chalcopyrite cadmium tin phosphide, Er-on-Sn substitution, substituted fraction x = 1/8 / GGA-PBEsol / theoretical largest eigenvalue gap in the neighborhood of the Fermi level: 0.430 eV / theoretical ε(lowest unoccupied) − ε(highest occupied): 0.000 eV; vs lab value: undoped CdSnP2 (chalcopyrite, I-42d): band gap = 1.17 eV (direct, lowest interband transition A)
Na3 Nb1 S2 Se2 (space group Fmm2), Sb replacing Se (SbSe), 1 in every 8 substituted / HSE06 / theoretical largest eigenvalue gap in the neighborhood of the Fermi level: 0.817 eV / theoretical ε(lowest unoccupied) − ε(highest occupied): 0.725 eV / net spin magnetic moment per cell: 1 μB / largest local magnetic moment (spin contribution): 0.467 μB